Simulation summary

## AlSb (space group F-43m)
DFT-PBE results
computed bandgap energy: 1.23 eV
experiment: band gap = 1.58 eV (sphalerite, 300 K, indirect)